N12 gives TiTaMoCo in F$\bar{4}$3m (remark: doubtful: it includes the strain energy of another functional's geometry) an energy of formation of -0.2 eV per atom.